DFT results

PBEsol run on KNbO3 with the perovskite structure, epitaxial (110) film at 0% misfit strain, R3m symmetry, apc ≤ bpc, single-domain state at 0 K, strain held fixed (remark: the same calculation in r2SCAN+rVV10 missed its lab check; the cell is polar, so this may be a frozen ferroelectric's response; one mode may be slightly unstable; r2SCAN+rVV10 missed a lab check of how strain shifts anatase's soft mode) finished: induced polarization along the film normal at E = 1 MV/cm (softer bias polarity) = 3.51 μC/cm2, energy density ∫E dP on charging to 1 MV/cm in the softer of the two out-of-plane directions = 1.80 J/cm³